Calculated properties

Within MACE-MPA-0 (machine-learned potential), orthorhombic Al<sub>3</sub>InAsPSb<sub>2</sub> in I2<sub>1</sub>2<sub>1</sub>2<sub>1</sub> is found to have an elastic Debye temperature of 283.7 K.

rhombohedral Pd<sub>2</sub>Lu<sub>2</sub>Li<sub>2</sub>SiGe in R3m was studied in r2SCAN, where its volume equals 16.1 Å³/atom.